DFT results

## Sn4AsSe7 (space group Cm)
r2SCAN+rVV10 results
resistivity times mean free path along worst axis: 133 ×10⁻¹⁶ Ω m²